Computed values

1. B31 nickel monosilicide, -2% isotropic strain within the (001) plane: DFT (PBE) density of states within about 0.2 eV of the Fermi level 0.305 states/eV per atom, mean in-plane stress, positive in tension -5.934 GPa
2. copper dialuminide in I4/mmm: LDA (VWN)+SOC density of states within about 0.2 eV of the Fermi level 0.364 states/eV per atom, mean Fermi velocity 11.57 10⁵ m/s